| Crystal | Symmetry | Functional | Theoretical band gap [eV] |
|---|---|---|---|
| TlCuZn14S16 | P-4m2 | r2SCANh | 1.30 |